Computed values

Compound	Functional	Remark	Result
dissociative ionization of gaseous SnH2(C2H4) by electron impact to give SnH2 + C2H4⁺ + 2 e⁻	ωB97M-V//ωB97X-D3(BJ)	not checked against measurements	thermochemical threshold energy at 0 K 10.75 eV
Hf(N(CH3)2)3 adsorbed on Hf/N-terminated HfN(100)	rev-vdW-DF2	this method missed its lab check; the program warned about an electronic state	formation energy (against Hf(s), CH4(g), NH3(g) and H2(g)) 1.80 eV